{"compound": "Sc2SbAs", "space_group": "R-3m", "method": "GGA-PBEsol", "energy of formation [eV/atom]": -1.18}
{"compound": "Mg2NF", "space_group": "R-3m", "method": "PET-MAD-S 1.6 (machine-learned potential)", "energy of formation [eV/atom]": -1.96}
{"compound": "CdZn3Te4", "space_group": "P-4m2", "method": "GGA-PBEsol", "energy of formation [eV/atom]": -0.39}
{"compound": "Zn4STe3", "space_group": "Amm2", "method": "PET-OMat-S (machine-learned potential)", "energy of formation [eV/atom]": -0.51}